Computed values

r2SCAN gives a Ga atom (neighbours O at 1.88, 1.90, 1.95 and 2.01 Å; H at 1.67 Å; nearest metal In at 2.95 Å; 1.67 Å from the defect) at an O vacancy holding two H (charge 0; as two H on metals; the missing O was bonded to 2 In, 1 Ga and 1 Zn; nearest metals Ga at 2.1 Å, In at 2.2 Å, Zn at 2.3 Å, In at 2.5 Å and Zn at 3.2 Å) in amorphous InGaZnO4 (remark: not checked against measurements; a learned potential made the glass; with the core hole its sign may differ) a Ga 1s binding energy shift in the initial-state approximation, relative to the Ga mean in the pristine film of 0.30 eV and a Ga 1s binding energy shift in the initial-state approximation, relative to the same atom without the defect of 0.28 eV.